Computed values

## fluorinated monoclinic HfO2(-111), with 18.3 F per nm², one impact of a neutral 25 eV Xe atom, incident along the normal, aimed at a point 0.1 Å from the highest Hf atom, on a line that passes 0.54 Å from F 1.8 Å above the top and 0.10 Å from Hf at the top, slab at 0 K
PBEsol on r2SCAN geometries results
remark: not checked against measurements; one trajectory, not a mean
energy of the relaxed post-impact slab and all outgoing species at rest, relative to the initial slab plus the isolated projectile: 1.24 eV